Li2ScSbS4 [C2/m] by PBE => calculated smallest direct gap 1.450 eV
CuNb [Cmcm] by PET-MAD-S 1.6 (machine-learned potential) => volume 14.8 Å³ per atom